First-principles data

When RbLuNiS3 in P21/m is calculated with r2SCAN+rVV10, the effective electron mass in the b direction is 0.50 m_e, the electron m* at 7° relative to [101] is 3.5 m_e and the electron m* at 9° relative to [10−1] is 28 m_e. We ran r2SCAN+rVV10 on CuC2O2N2H10Cl2 in P-1 and found that its electron effective mass m_e* at 14° from a is 11 m_e and its m_e* at 13° from b is 39 m_e. When Ca2GeP2 in P21/c is calculated with r2SCAN, the m_e* at 6° from c is 0.31 m_e, the effective electron mass in the b direction is 0.54 m_e and the electron eff. mass (6° off the (100) normal) is 3.3 m_e. We ran r2SCAN+rVV10 on LiBiI4 in P2/m and found that its effective electron mass in the b direction is 0.22 m_e, its effective mass of electrons along the ab-plane normal is 0.58 m_e and its m_e*[100] is 0.73 m_e. We ran r2SCAN+rVV10 on C17H15N3OS in P-1 and found that its electron m* at 6° relative to [11−1] is 4.1 m_e and its electron effective mass m_e* at 28° from a is 5.8 m_e. When Rb2TbTmTe4 in P2/m is calculated with r2SCAN+rVV10, the effective electron mass in the b direction is 0.42 m_e, the electron effective mass m_e* at 3° from a is 0.45 m_e and the effective electron mass at 3° to the ab-plane normal is 0.74 m_e. When Tl2ZrF6 in P42/mnm is calculated with r2SCAN, the in-plane (ab) electron effective mass is 1.1 m_e and the electron effective mass m_e* along the c direction is 0.73 m_e. We ran r2SCAN+rVV10 on C11H14Cl2N2Sn in P-1 and found that its electron effective mass m_e* at 7° from a is 0.86 m_e, its m_e* at 8° from c is 3.6 m_e and its electron effective mass at 2° from the normal to the ac plane is 10 m_e. We ran r2SCAN+rVV10 on C12H10ClN3O4 in P-1 and found that its m_e* at 11° from b is 8.7 m_e and its electron eff. mass (11° off the (100) normal) is 15 m_e. We ran r2SCAN on Rb2ZrH6 in Ama2 and found that its effective electron mass in the b direction is 1.1 m_e, its m_e*[100] is 1.3 m_e and its electron effective mass m_e* along the c direction is 3.5 m_e. When C12H12I2N2Zn in C2/c is calculated with r2SCAN+rVV10, the electron eff. mass (10° off the (100) normal) is 10 m_e, the m_e* at 10° from c is 13 m_e and the effective electron mass in the b direction is 22 m_e. We ran r2SCAN on NaEuBO3 in C2/m and found that its effective electron mass at 22° to the ab-plane normal is 0.40 m_e, its effective electron mass in the b direction is 0.79 m_e and its electron m* at 8° relative to [10−1] is 0.87 m_e. When NbS2ICl in P-1 is calculated with r2SCAN+rVV10, the electron m* at 12° relative to [1−10] is 0.66 m_e, the electron m* at 10° relative to [110] is 1.9 m_e and the m_e* at 10° from c is 3.4 m_e. When Li3Ni2RuO6 in C2/m is calculated with r2SCAN+U, the m_e*[100] is 1.1 m_e and the effective electron mass in the b direction is 1.1 m_e. When CeInSn2Br8 in P2/m is calculated with r2SCAN+U, the [101]-direction electron mass is 7.9 m_e and the electron m* at 4° relative to [10−1] is 45 m_e. We ran r2SCAN+U on CoFeSb4O12 in Cmmm and found that its electron effective mass m_e* along the c direction is 0.26 m_e, its m_e*[100] is 0.30 m_e and its effective electron mass in the b direction is 0.31 m_e. We ran r2SCAN on lanthanum ytterbium oxide (LaYbO3) in Pnma and found that its electron effective mass m_e* along the c direction is 22 m_e, its m_e*[100] is 24 m_e and its effective electron mass in the b direction is 30 m_e. We ran r2SCAN on RbZnBP2O8 in P-1 and found that its electron m* at 7° relative to [111] is 0.54 m_e, its m_e* at 18° from b is 0.56 m_e and its electron m* at 18° relative to [10−1] is 0.62 m_e. When Pr3RuO7 in Amm2 is calculated with r2SCAN, the m_e*[100] is 0.92 m_e, the effective electron mass in the b direction is 4.6 m_e and the electron effective mass m_e* along the c direction is 9.0 m_e. When C16H20Mo6N6O22Zn in P-1 is calculated with r2SCAN+rVV10, the m_e*[100] is 0.92 m_e and the m_e* at 2° from c is 20 m_e. When Cu2NiO4 in I41/a is calculated with r2SCAN+U, the in-plane (ab) electron effective mass is 5.8 m_e and the electron effective mass m_e* along the c direction is 6.3 m_e. When BaTa2Se6 in P-31m is calculated with r2SCAN+rVV10, the in-plane (ab) electron effective mass is 1.4 m_e and the electron effective mass m_e* along the c direction is 3.6 m_e. We ran r2SCAN+rVV10 on KGd2CuSe4 in Cmcm and found that its m_e*[100] is 0.34 m_e, its effective electron mass in the b direction is 1.1 m_e and its electron effective mass m_e* along the c direction is 3.8 m_e. When KNaWO2F4 in P4/nmm is calculated with r2SCAN, the in-plane (ab) electron effective mass is 8.1 m_e.